First-principles data

monoclinic IrAgCu2 (P2/m) by LDA → formation enthalpy 0.26 eV atom⁻¹
Sr2ZnF6 (I4/mmm) by LDA → formation enthalpy -3.85 eV atom⁻¹
ZnAl2Te4 (P-42m) by PBEsol → formation enthalpy -0.40 eV atom⁻¹
Be2Si (Fm-3m) by PET-OMAD-S (machine-learned potential) → formation enthalpy 0.22 eV atom⁻¹
orthorhombic Ca8Zn6CdIn (Cmmm) by r2SCAN → formation enthalpy -0.29 eV atom⁻¹
trigonal GaAl2As3 (P3m1) by PET-OMat-S (machine-learned potential) → formation enthalpy -0.43 eV atom⁻¹
trigonal Mo2W2S5Te3 (P3m1) by HSE06+D3(BJ) → formation enthalpy -0.69 eV atom⁻¹
tetragonal Ni6CuCo (P4/mmm) by r2SCAN (remark: doubtful: it includes the strain energy of another functional's geometry) → formation enthalpy 0.01 eV atom⁻¹
cubic Mg6MnO8 (Fm-3m) by LDA (remark: doubtful: it includes the strain energy of another functional's geometry) → formation enthalpy -2.92 eV atom⁻¹
tetragonal ScHfRuIn (P4mm) by BEEF-vdW → formation enthalpy -0.49 eV atom⁻¹
tetragonal Ni2Ag3 (I4/mmm) by rev-vdW-DF2 (remark: doubtful: it includes the strain energy of another functional's geometry) → formation enthalpy 0.12 eV atom⁻¹
cubic CaLi2Ga (Fm-3m) by optB86b-vdW → formation enthalpy -0.23 eV atom⁻¹